Crystal, Case, Theory, Remark, "Rice-Wang strengthening energy per solute atom (positive = strengthening, negative = embrittling), solute in its most stable site on either fracture surface [eV]"
Σ5 (310)[001] symmetric tilt coincidence-site-lattice boundary in CsCl-type RhAl with P occupying the Al site, one solute atom per 0.84 nm², RPBE, not checked against measurements, -1.12